the intermediate in the aqueous oxidation of the Al-N bond of AlCl2(H2O)-NH2 (a cluster model of AlN) by H2O2, 3 further explicit waters, etchant at 1 mol/L, multistep oxidation; at this point: with the bond whole and a new group other than water on the metal
functional: B3LYP-D4/C-PCM
r(Al–N_leaving): 2.013 Å